DFT results

With rev-vdW-DF2, we obtain for the surface reaction HCOOH(ads) → CHOH(ads) + O(ads) on Cp-covered Mo(110) (2.3 Cp nm⁻²) (surface cell area 1.75 nm²) (remark: this method missed its lab check on clean surfaces' barriers; the barrier may be too high, as the path starts above the reactants' lowest state; any barrier to entering the layer is left out) a transition-state energy referenced to the vapor-phase reactant of -1.18 eV. With optB88-vdW//rev-vdW-DF2, we obtain for the decomposition of surface-bound HCOOH to surface-bound HCOO and H on Ru(0001) with 9.8 coadsorbed CO per nm² (surface cell area 1.02 nm²) (remark: the same calculation in rev-vdW-DF2 missed its lab check on clean surfaces' barriers; any barrier to entering the layer is left out) a transition-state energy referenced to the vapor-phase reactant of -0.43 eV.